{"formula": "Y₂CN₂O₂", "sg": "P3̄m1", "xc": "r²SCAN", "remark": "without LO-TO splitting", "highest Γ-point phonon frequency [cm-1]": 2165}